crystal	symmetry	system	functional	remark	conduction-band effective mass [m_e]
cubic CaCo2O4	Fd-3m, no. 227	-	r2SCAN meta-GGA	-	1.31
triclinic SiGe3N4O2	P1, no. 1	+1.6% uniaxial strain along [010], other dimensions held	PBE+D3(BJ)	-	0.38
monoclinic ordered InP0.75As0.25	Cm, no. 8	-	AM05	-	0.03
K2CdF2Br2	P4/mmm	on the lattice of K2CdF2I2	r2SCAN+rVV10	-	0.50
Ca2TiMnO6	Fm-3m	on the lattice of Sr2TiMnO6	DFT (PBEsol)	-	0.53
HfSiC2	P3m1	-	DFT (PBE)	doubtful	0.62
ScGe2SbTe5	P3m1	+1.5% biaxial strain in the (0001) plane, other dimensions held	r2SCAN meta-GGA	-	0.41
Li2SrSnS4	I-42m	+2.4% uniaxial strain along [100]	DFT (PBEsol)	doubtful	0.48